Task: estimate the r2SCAN+rVV10 result for trigonal TaNbCS2 [P3m1].
Answer: C11 289 GPa, C12 60.9 GPa, C13 18.3 GPa, C33 71.3 GPa, C44 15.8 GPa and C14 0.2 GPa